gold cadmium antimonide AuCdSb in F-43m; phonons alone in r²SCAN, at 300 K; mean free path of electrons at 300 K in r2SCAN 8.8 nm
Au2SnSb3 in R-3; r²SCAN+rVV10; share of sunlight that a flat surface absorbs 33 %; plasmonic quality −ε1/ε2 at 633 nm 0.32; reflectance at 633 nm 65 %; transmittance of daylight through a film 10 nm thick 15 %; contrast of the reflectance between polarisations at 633 nm 5 points; mean ε2 of the transitions between bands from 800 to 2500 nm 51.9
LiGe2N3 in Cmc21; r²SCAN+rVV10 with independent particles and HSE06's gap, where absorption reaches 1 per μm (remark: 0.46 eV above the gap); photon energy at which absorption reaches 1 per μm 3.43 eV
LaNi2H4 in P6/mmm; DFT-r2SCAN; density 6.16 g/cm³; energy above competing phases 195 meV/atom; cohesive energy 3.50 eV/atom; states at Fermi level 0.23 per eV per atom
zinc indium gallium sulfide ZnInGaS4 in I-4, temperature: 300, doping: 19; scattering in proportion to the density of states in r²SCAN; Seebeck coefficient with 10¹⁹ electrons per cm³ at 300 K, with scattering in proportion to the density of states -93 μV/K; Seebeck coefficient with 10¹⁹ holes per cm³ at 300 K, with scattering in proportion to the density of states 432 μV/K
Nb2BN in Cmcm; DFT-r2SCAN; density 7.92 g/cm³; energy above competing phases 33 meV/atom; cohesive energy 7.02 eV/atom; states at Fermi level 0.27 per eV per atom [lab value: density 7.85 g/cm³ (orthorhombic, powder, X-ray density, nitrogen-deficient Nb2BN(1-x), X-ray diffraction)]
Li2MgSn in Fm-3m; DFT-r2SCAN; density 3.55 g/cm³; energy above competing phases 45 meV/atom; cohesive energy 2.39 eV/atom; states at Fermi level 0.20 per eV per atom
BaPtBi in P213; r²SCAN+rVV10; net moment 0.00 μB per atom
antiperovskite SrPt3P, element: Sr; PBEsol, harmonic; lowest optical phonon at Γ (negative if imaginary) by PBEsol 49 cm⁻¹; highest phonon at Γ without the LO shift by PBEsol 435 cm⁻¹; lowest phonon among the waves that double the cell (negative if imaginary) by PBEsol 38 cm⁻¹; most imaginary phonon (negative, or 0 if there is none) by PBEsol 0 cm⁻¹; top of the phonon spectrum by PBEsol 441 cm⁻¹; mean phonon frequency by PBEsol 149 cm⁻¹
iridium aluminum silicide IrAlSi in F-43m, wavelength: 633, thickness: 10; PBEsol, from the optical spectrum; plasma energy of the free electrons 7.35 eV
2H-molybdenum ditelluride in P63/mmc; HSE06 with spin-orbit coupling; excess of the least direct gap over the band gap by HSE06 with spin-orbit coupling 0.24 eV; narrowing of HSE06's band gap by spin-orbit coupling 0.07 eV
cadmium hydroxybromide in P21/c; DD-r²SCANH with spin-orbit coupling; excess of the least direct gap over the band gap by DD-r2SCANH 0.03 eV
intermetallic Na2AuBi in Cmcm, temperature: 600, doping: 19; DFT-r2SCAN; conductivity mass with 10¹⁹ electrons per cm³ at 600 K 0.25 mₑ; complexity factor with 10¹⁹ electrons per cm³ at 600 K 4.0; peak power factor with electrons at 600 K for 10 fs along the best axis 55.2 μW/(cm K²); conductivity mass with 10¹⁹ holes per cm³ at 600 K 0.28 mₑ; complexity factor with 10¹⁹ holes per cm³ at 600 K 6.9; peak power factor with holes at 600 K for 10 fs along the best axis 107.0 μW/(cm K²)
Li13Pb3 in R-3m; DFT-r2SCAN; energy of formation -0.32 eV per atom
Y3TaO7 in C2221; DFT-HSE06; calculated band gap 5.18 eV
potassium sodium nickel nitride KNa2Ni2N2 in Immm; r²SCAN+rVV10; density 3.14 g/cm³; energy above competing phases 45 meV/atom; cohesive energy 3.39 eV/atom; states at Fermi level 0.27 per eV per atom
intermetallic Ta2Nb in Cmme; DFT-r2SCAN; net moment 0.00 μB per atom
cesium calcium antimonide CsCaSb in P4/nmm; r²SCAN+rVV10; field gradient Vzz at Ca 1.73 10²¹ V/m²; asymmetry η of the gradient at Ca 0.00; frequency of ⁴³Ca's highest NQR line 0.37 MHz; quadrupole coupling of ⁴³Ca 1.71 MHz
PtAlO2 in R-3m; phonons alone in r²SCAN, at 300 K; mean free path of electrons at 300 K in r2SCAN 44.8 nm
ThC2 in P3121; DFT-PBEsol; energy of formation -0.23 eV per atom [lab value: ThC2 (monoclinic, C2/c): formation enthalpy -117.2 kJ/mol (298 K)]
intermetallic Ba2PdSn in Amm2; DFT-r2SCAN; volume 36.2 Å³ per atom
titanyl bromide in Imm2; DFT-r2SCAN; volume 23.1 Å³ per atom
Y2H2Se in P-3m1; DFT-r2SCAN; density 5.19 g/cm³; cohesive energy 4.42 eV/atom; states at Fermi level 0.133 per eV per atom
protactinium telluride PaTe in Pm-3m; r²SCAN+rVV10; net moment 0.00 μB per atom
sodium aluminum selenide NaAlSe2 in I4/mcm; G₀W₀@r²SCAN; least direct gap by G0W0 from r2SCAN 4.31 eV; excess of the least direct gap over the band gap by G0W0 from r2SCAN 0.30 eV
GaIBr4Cl4 in P1; rev-vdW-DF2; density 3.35 g/cm³
ScHO in F-43m; DFT-HSE06; calculated band gap 4.33 eV
scandium palladium hydride ScPd5H2 in Cmmm; DFT-r2SCAN; resistivity at 300 K 24.6 μΩ cm
intermetallic Sr7Au3 in P63mc; DFT-r2SCAN; density 5.19 g/cm³; energy above competing phases -1 meV/atom; cohesive energy 2.82 eV/atom; states at Fermi level 0.70 per eV per atom
thorium iridium phosphide ThIrP in P3m1; DFT-r2SCAN; net moment 0.00 μB per atom
lanthanum protactinium palladium silicide LaPaPd2Si6 in P4mm; DFT-r2SCAN (remark: the magnetic order is undecided); largest atomic moment 0.91 μB; magnetisation 0.00 T; size of the spin polarisation at Fermi level 0.0 %; lead of parallel spins over the best other order -2 meV per magnetic atom
Ca3Ge3Te2S4 in P-3m1; DFT-r2SCAN; volume 23.9 Å³ per atom